PET-OMat-S (machine-learned potential) predicts that Ni2Ge (P6_3/mmc) (+2% biaxial (0001) strain at constant perpendicular cell length) has a lowest optical phonon frequency at Γ (imaginary shown as negative) of 73.65 cm-1. DFT (r2SCAN) predicts that Pt2Cd3 (P-3m1) has a lowest optical phonon frequency at Γ (imaginary shown as negative) of 72.70 cm-1.